* TiHfN [Pmn21, #31], neutral Ti vacancy defect (v_Ti), 24 atoms per supercell, pure elements as reference: MACE-MPA-0 (machine-learned potential) formation energy E_f 3.38 eV
* SnPbSc2O6 [R3, #146]: rVV10 calculated widest gap in the density of states around E_F 2.250 eV, calculated HOMO-LUMO energy gap ΔE_HL 2.250 eV
* Al3Ga2P3As2 [Cm], neutral Al-on-Ga antisite (next to 3 As and 1 P), 30-atom cell: HSE06@PBE calculated HOMO-LUMO energy gap ΔE_HL 1.961 eV
* Re2MoTi [Fm-3m, #225], (1 1 0) facet, t_film = 8.8 Å: DFT (PBE) mean NN distance 2.631 Å, film thickness (nucleus to nucleus) 6.751 Å, shortest interatomic distance 2.590 Å